Experimentally, Cu on SnO2 has a Schottky barrier for electrons of 0.47 eV (298 K, photoresponse). Calculations on the SnO2(110) (rutile structure)/Cu(111) interface with r²SCAN+rVV10 with HSE06 band edges yield a Schottky barrier height for electrons of -0.01 eV. With r²SCAN+rVV10 with HSE06 band edges, we obtain for tetragonal TlSe(100) on a rhombohedral InSe(0001) substrate a valence band offset ΔE_v (positive if lower in InSe) of 0.27 eV and a conduction band offset ΔE_c (positive if lower in InSe) of -0.33 eV. Calculations on a GdSi/GaAs(110) stack with r²SCAN with HSE06 band edges (remark: this method failed a lab check: a barrier's change between two contacts on one III–V crystal; this method failed a lab check: a barrier's change between two nitrides or other such compounds on Si or Ge; 4f levels left out) yield a Schottky barrier height for electrons of 0.33 eV and a Schottky barrier height for holes of 0.90 eV. With r²SCAN+rVV10, we obtain for body-centered cubic Nb(110) deposited on monoclinic ScTaO4(010) (remark: this method failed a lab check: work of separation) an interfacial work of separation of 1.95 J m-2. With HSE06 + spin-orbit coupling, we obtain for the junction between In0.3125Al0.6875As0.375Sb0.625 and AlSb0.875As0.125, strained to GaSb (001) a conduction band offset ΔE_c (positive if lower in In0.3125Al0.6875As0.375Sb0.625) of 0.197 eV, a valence band offset ΔE_v (positive if lower in AlSb0.875As0.125) of 0.019 eV, a calculated band gap E_g of In0.3125Al0.6875As0.375Sb0.625 of 1.292 eV and a calculated band gap E_g of AlSb0.875As0.125 of 1.508 eV. With r²SCAN+rVV10, we obtain for trigonal SrZn2As2(0001) deposited on trigonal HfS2(0001) an interfacial work of separation of 0.36 J m-2, a shortest film–substrate distance of 2.66 Å and an interfacial dipole of -0.54 eV. Calculations on I-42d CdSnP2(100) on P-4m2 AlInAs2(001) [zincblende (100)], fit 3 with r²SCAN+rVV10 with HSE06 band edges (remark: not checked against measurements) yield a valence band offset ΔE_v (positive if lower in AlInAs2) of -0.17 eV and a conduction band offset ΔE_c (positive if lower in AlInAs2) of -0.37 eV. Calculations on P42/nmc ZrO2(101) on Cmc21 Ag2GeS3(100) with r²SCAN+rVV10 with HSE06 band edges yield a valence band offset ΔE_v (positive if lower in Ag2GeS3) of -1.86 eV and a conduction band offset ΔE_c (positive if lower in Ag2GeS3) of 2.21 eV.